Computed values

r²SCAN run on OsSi2 (osmium disilicide) [C2/m, No. 12], (110) slab finished: surface energy γ = 1.9 J/m^2
r²SCAN run on (11-24) BaCuSi surface [P6_3/mmc, No. 194] finished: surface energy γ = 0.8 J/m^2
r²SCAN run on ZnGa2SiP4 [I-42m], (211) surface finished: surface energy γ = 1.0 J/m^2
r²SCAN run on (103) Ni2Pd4Cu3In3 surface [P4/mmm, No. 123] finished: surface energy γ = 1.3 J/m^2
r2SCAN+rVV10 run on (112) Mg2InNbN4 surface [I-42m, No. 121] (remark: may be polar) finished: surface energy γ = 2.2 J/m^2
r²SCAN run on (110) Zr2Ge3 surface [Pmmn, No. 59] finished: surface energy γ = 1.4 J/m^2
r2SCAN+rVV10 run on (021) Gd3Ir surface [Pnma, No. 62] finished: surface energy γ = 1.2 J/m^2
r2SCAN+rVV10 run on (110) Cu2GaAlTe4 surface [Pmn2_1, No. 31] finished: surface energy γ = 0.4 J/m^2
r²SCAN run on (110) MnCo surface [Pm-3m, No. 221] finished: surface energy γ = 2.4 J/m^2
r²SCAN run on (101) TlAgMgCdSe4 surface [P-42c, No. 112] finished: surface energy γ = 0.5 J/m^2
r²SCAN run on (11-1) Zn2GaPN4 surface [Pm, No. 6] finished: surface energy γ = 1.5 J/m^2
r2SCAN+rVV10 run on (01-12) Pt2AgCd surface [R-3m, No. 166] finished: surface energy γ = 1.3 J/m^2
r²SCAN run on (131) VNiB surface [Cmcm, No. 63], NSP calculation finished: surface energy γ = 3.0 J/m^2
r²SCAN run on HfTi2Mo3C6 [P63/mcm], (10-12) surface finished: surface energy γ = 3.0 J/m^2
r²SCAN run on Li3Ta8Os3Ir5Sn5Ge3 [Pmm2], (118) surface (remark: may be polar) finished: surface energy γ = 2.2 J/m^2
r²SCAN run on (211) SnGe20Si11 surface [I-42m, No. 121] (remark: may be polar) finished: surface energy γ = 1.2 J/m^2
r²SCAN run on BaBiO2(NO3) [Cm, No. 8], (13-1) slab finished: surface energy γ = 0.4 J/m^2
r2SCAN+rVV10 run on (11-21) phase II caesium nitrate surface finished: surface energy γ = 0.3 J/m^2
r2SCAN+rVV10 run on NiIrGe2 [P21/c], (10-1) surface, no spin finished: surface energy γ = 1.8 J/m^2
r²SCAN run on (110) AgInGeSe2S2 surface [C2, No. 5] (remark: may be polar) finished: surface energy γ = 0.5 J/m^2
r2SCAN+rVV10 run on (0001) Sc2CI2 surface [P-3m1, No. 164] finished: surface energy γ = 0.1 J/m^2
r²SCAN run on NaLiS [Pnma], (011) surface finished: surface energy γ = 0.6 J/m^2
r²SCAN run on (11-20) ScNbFeAl3 surface [R-3m, No. 166] finished: surface energy γ = 1.9 J/m^2
PBEsol run on (011) NiGa16Sn7O40 surface [Pmm2, No. 25], NSP calculation finished: surface energy γ = 1.0 J/m^2
r2SCAN+rVV10 run on (100) IrSb2 surface [Pa-3, No. 205] finished: surface energy γ = 1.1 J/m^2
r²SCAN run on (100) Sc2GaTe surface [P2_1/m, No. 11] finished: surface energy γ = 0.7 J/m^2
r2SCAN+rVV10 run on (110) InGa3Sb4 surface [P-43m, No. 215] finished: surface energy γ = 0.6 J/m^2
r2SCAN+rVV10 run on (10-1) Ca2Pb2MgSnTe6 surface [C2/m, No. 12] finished: surface energy γ = 0.4 J/m^2
r²SCAN run on Co2Ge3 [C2/c], (11-1) surface finished: surface energy γ = 1.1 J/m^2
r2SCAN+rVV10 run on (201) CdTe2 surface [Pa-3, No. 205] finished: surface energy γ = 0.4 J/m^2
r²SCAN run on RbGaSe2 [I4/mcm], (201) surface finished: surface energy γ = 0.3 J/m^2
r²SCAN run on (21-30) Lu2ReAl3 surface [P6_3/mmc, No. 194] finished: surface energy γ = 1.6 J/m^2